Computed values

Within HSE12s, Co2Al2Ge (P-3m1) is found to have a calculated bandgap of 0.00 eV.

Within r2SCAN meta-GGA, S7O6F30 (R-3) is found to have a calculated bandgap of 3.89 eV.